DFT results

Compound  Space group  Case  Method  Remark  Result
Ba3SrO8  Immm  -  PBEsol  -  directionally averaged hole effective mass (harmonic mean) 2.685 m_e; highest phonon frequency at q = 0 for the cell used in the calculation 922.2 1/cm
InTe (indium monotelluride)  R-3m  2D slab, thickness 1 layer  r2SCAN+D4+SOC  -  directionally averaged hole effective mass (harmonic mean) 8.657 m_e
Cs2Rb2Cd4SbAs3  I4mm  -  r2SCAN  -  directionally averaged hole effective mass (harmonic mean) 0.424 m_e; modulus of rigidity (Hill average) 12.13 GPa; polycrystalline Young's modulus (Hill) 30.56 GPa; mixing energy relative to CsRbCd2Sb2 and CsRbCd2As2 in the P4mm structure 10.34 meV/atom; polycrystalline Poisson's ratio ν (Hill average) 0.260; vL (polycrystal) 2.660 km/s
Bi3InSb2Te9  Cm  2D slab, thickness 1 layer  r2SCAN+D3(BJ)  -  directionally averaged hole effective mass (harmonic mean) 0.491 m_e
RhAsP  P21  -  r2SCAN  doubtful  directionally averaged hole effective mass (harmonic mean) 0.486 m_e
Sn5GeSi6N16  P1  -  PBEsol  doubtful  directionally averaged hole effective mass (harmonic mean) 1.426 m_e
LiBaBi  P6_3/mmc  -  PBEsol  -  directionally averaged hole effective mass (harmonic mean) 0.112 m_e; modulus of rigidity (Hill average) 23.00 GPa; polycrystalline Young's modulus (Hill) 54.86 GPa; second-order elastic constant C11 66.49 GPa; second-order elastic constant C12 11.97 GPa
HfP2O6ClF  P3m1  -  MS2  doubtful  directionally averaged hole effective mass (harmonic mean) 2.477 m_e